Sn3SeTe2 (space group P-3m1, No. 164), on the lattice of Pb3SeTe2 by PBEsol => lowest zone-centre optic mode frequency (negative when imaginary) -50.03 cm⁻¹
In2CS (space group P3m1, No. 156) by PBE => lowest zone-centre optic mode frequency (negative when imaginary) 66.25 cm⁻¹
CaF2-type NiSi2, at 12 GPa by PBE => lowest zone-centre optic mode frequency (negative when imaginary) 341.6 cm⁻¹
NiCo2Fe3 (space group P-3m1, No. 164) by EAM (force field) => lowest zone-centre optic mode frequency (negative when imaginary) 136.5 cm⁻¹